Calculated properties

Q: What does r²SCAN give for hexagonal Ru₉Pt [P6̄m2, #187] ((101̄0) biaxial strain, ε = -0.5%)?
A: The volume is 14 Å³/atom.